[r2SCAN meta-GGA] La4Ti3O12 (R-3), +2.25% (0001) biaxial strain (remark: without LO-TO splitting): maximum zone-center phonon frequency (no LO-TO splitting) = 720 cm^-1
[DFT (PBEsol)] MgScSe2 (P4/mmm): K_0 = 74 GPa
[SevenNet-0 (machine-learned potential)] ordered Ba0.25Sr0.25Ca0.5O (P4/mmm): isotropic shear modulus μ (Hill approximation) = 48.99 GPa, E_Hill = 124.1 GPa, ω_max(Γ) of the simulation cell = 367.6 cm^-1, Hill-averaged Poisson ratio = 0.267, longitudinal acoustic velocity (polycrystalline average) = 5.919 km s⁻¹, shear sound speed (polycrystalline) = 3.338 km s⁻¹
[PBEsol+D4] K2CaH3F (Immm), -0.5% biaxial strain in the (001) plane: calculated direct band gap = 3.188 eV
[DFT (PBEsol)] ordered PbSi0.25Ge0.75 (P3m1), -1.5% (10-10) biaxial strain: average volume per atom = 30.4 Å³ per atom
[DFT (PBEsol)] HfTaCoNi (Amm2): formation energy = -0.36 eV per atom
[HSE06 hybrid DFT] GeClBr (Pnma), at the lattice parameters of GeClI: calculated E_gap = 3.45 eV
[DFT (PBEsol)] LaCuTe2 (P-421m): ω_max(Γ) of the simulation cell = 161.1 cm^-1
[DFT (PBEsol)] W3V (Fm-3m): average volume per atom = 15.0 Å³ per atom
[r²SCANh] ordered Cd0.75Zn0.25Se (Amm2), +2.4% shear deformation between [010] and [100]: calculated E_gap = 1.64 eV
[PET-OMat-S (machine-learned potential)] La3Bi6SbAs2 (C2/m), -1% biaxial strain in the (010) plane (remark: doubtful: it relaxed to a cell whose proportions differ from the given one's by over 8%): lowest q = 0 optical phonon frequency ν_opt (minus sign if imaginary) = 17.20 cm^-1
[r2SCAN meta-GGA] In2Ga4AlN7 (Imm2): electron effective mass = 0.16 m₀